With r2SCAN on HSE06 geometries, we obtain for a complex of a nitrogen atom occupying an oxygen lattice site and fluorine at an interstitial site in c-In2O3 (charge -1, spin 1/2, about C1 symmetry, nucleus: In with 1 N at 2.13 Å and 5 O at 2.18 to 2.23 Å, 2.13 Å from the atom with the most spin) (remark: a lower, rearranged state exists) a quadrupole coupling eQVzz/h of ¹¹⁵In of -198 MHz and a net spin on the atom (in its Voronoi cell) of -0.008 electrons.